First-principles data

We ran rev-vdW-DF2 on Si-terminated C54-TiSi2(111) with one Ti atom 1.8 Å below the surface replaced by Ir (lattice constants ordered a < b < c) (remark: the clean surface is partly reconstructed) and found that its distance from the iridium atom to its nearest titanium neighbor is 3.00 Å.
When the H interstitial (H_i) in CdTe (spin-polarized, total moment 1 μB at charge state 0 and 0 μB at charge state -1) is calculated with HSE06 (remark: one charge is never the lowest (negative U); from an extrapolated curve; such values missed their lab check), the relaxation energy in charge state -1, from the equilibrium geometry of charge state 0 is 1.53 eV.
We ran r2SCAN on Cr substituting for Si at the Lomer dislocation in Si (Fd-3m) (Burgers vector 1/2⟨110⟩, line along ⟨110⟩, glide plane (001), core structure: 5/7 ring, one defect per 15.4 Å of line) (remark: this method missed its lab check; may be much too strong, as the cell's other dislocations add to the shear; the crystal between the cell's cores is strongly sheared) and found that its segregation energy to the dislocation with EF at VBM + 0.21 eV, sign chosen so that positive means attraction is 0.80 eV and its segregation energy to the dislocation with EF at VBM + 0.54 eV, sign chosen so that positive means attraction is 1.13 eV.
When a surface O atom (bonded to 2 Ti, and to Hf of the adsorbate; 1.0 Å below the adsorbate-free surface's top heavy atom; one of 2 alike) beside intact adsorbed Hf(NMe2)4 on surface-hydroxylated anatase TiO2(001) (4.7 OH_t/nm²) (areal coverage of 0.78 per square nanometer) is calculated with r2SCAN ΔSCF on r2SCAN+rVV10 geometries (remark: its lab check passed, but had no case like this; the real surface's full reconstruction is left out; at best metastable, as a reacted form is lower), the BE(O 1s) relative to E_vac of the surface prior to adsorption (single-line experimental calibration) is 535.69 eV, the ΔBE(O 1s) vs. the substrate peak is 0.03 eV, the initial-state component of the O 1s binding energy shift with respect to the substrate line is -0.12 eV and the core-hole screening contribution to the O 1s BE shift relative to the substrate signal is 0.15 eV.
When the reaction Si-O + H2 → Si-H + H-O of one molecule with one Si-O bond in amorphous SiOₓ with x = 1.75 (modelled as Si40O70) (at one 1.65 Å bond picked for a low transition state, with the attacked Si bonded to 3 O and 1 Si, and the leaving O to 2 Si at an angle of 135° to the bond, with the molecule beside it, before it reacts) is calculated with r2SCAN+rVV10 (remark: the glass is a bond-switching model), the distance between the attacked Si and the leaving O is 1.65 Å, the internuclear distance r between the target silicon and the molecule's hydrogen atom that attacks it is 3.57 Å, the H–H separation between the attacking and transferring atoms of the molecule is 0.75 Å and the O···H distance (leaving atom to transferred atom) is 2.74 Å.
When the band of the umbrella of CH3 bonded to two Al (one mode per cell) at the reacting site after the step O-SiMe3* + Al2Me6 → O-Al2Me5* + SiMe4 (earlier: SiMe3(NMe2) binds at O-H and loses NMe2 as HNMe2) on alpha-cristobalite SiO2 (101) surface carrying 4.9 × 10¹⁴ single silanols/cm² (1.6 nm² per periodic cell) is calculated with PBEsol (remark: such values missed their lab check in r2SCAN+rVV10; the product may have lower forms), the harmonic frequency is 876 1/cm.
We ran r2SCAN with semicore states on an O atom (bonded to 1 Ga and 3 Zn at 1.97 to 2.00 Å) in amorphous gallium-zinc oxide (1:5 Ga:Zn) (defect-free quenched configuration #6) (remark: such values missed their lab check; a learned potential made the glass; the sign means little, as η is near 1) and found that its ¹⁷O quadrupole coupling C_Q (eQV_zz/h) is 2.87 MHz.
We ran r2SCAN on an ordinary Si-O bond near the interface of SiO2 with Si(001) (0.5 Å into the Si from interface 1, total charge 0, reaction: Si-O + H2O → Si-OH + H-O) (remark: one path at one site in one model; not checked against measurements) and found that its relative energy of the initial state (zero: separated neutral site and H2O gas molecule) is -0.26 eV, its transition-state energy, ETS, with the bare neutral site and H2O in the gas phase as the energy zero is 1.25 eV and its EFS − E(site⁰) − E(H2O, gas) is 0.49 eV.
We ran harmonic transition-state theory on r2SCAN+rVV10//rev-vdW-DF2 on the reaction SiHCl3* → SiHCl2* + Cl* on Ru/Si-terminated CsCl-type RuSi(110) precovered with 16.5 Ru per nm² (0.97 nm² cell) (remark: the same calculation in rev-vdW-DF2 missed its lab check on clean surfaces' barriers; the program warned about an electronic state; an adsorbed state may be short-lived; it may split as it lands; the saddle is mainly another motion than the bond's breaking; further bonds break past the saddle) and found that its lg(k_fwd/s⁻¹) at 200 °C is 11.6, its lg(k_fwd/s⁻¹) at 300 °C is 11.8 and its lg(k_fwd/s⁻¹) at 400 °C is 11.9.
We ran r2SCAN on a Zn atom (bonded to 3 O and 1 H; to 4 O without the defect; 1.67 Å from the defect) at an O vacancy holding one H (charge -1; as H on metal; the missing O was bonded to 4 Zn; nearest metals Zn at 1.7 Å, Zn at 1.8 Å, Zn at 2.3 Å, Zn at 3.2 Å and Zn at 3.4 Å) in amorphous indium-zinc oxide (1:2 In:Zn) (remark: not checked against measurements; a learned potential made the glass; it may ionize in a larger cell; metals trap two of the electrons, and in HSE06 such forms are almost never as stable as charge +1; includes a lasting rearrangement of the glass; without the cell's charged background, about 0.2 eV higher per unit of positive charge; with the core hole its sign may differ) and found that its initial-state Zn 1s core-level shift (CLS) from the mean Zn binding energy in the defect-free film is 0.42 eV and its initial-state Zn 1s core-level binding energy shift relative to the same atom in the defect-free structure is 0.74 eV.
We ran PBEsol on HSE06 geometries on a pair made of a N-for-O substitution and a N-for-O substitution (N_O–N_O) in cubic Y2O3 (Ia-3) (charge -1, spin 1/2, about C2 symmetry, nucleus: Y with 5 O at 2.24 to 2.37 Å and 1 N at 2.28 Å, 2.28 Å from the atom with the most spin, mean of 2 alike) (remark: this charge is never the stable one) and found that its net spin within the atom's Voronoi cell is 0.000 electrons.
When wurtzite CdSe (P63mc) with In on 1.39% of the Cd sites (2.4×10²⁰ cm⁻³) (periodic array of neutral dopants, at the undoped r2SCAN+rVV10 lattice, no spin-orbit coupling) is calculated with TASK on r2SCAN geometries (remark: not checked against measurements), the Fermi energy measured from the bottom of the conduction band is 0.633 eV.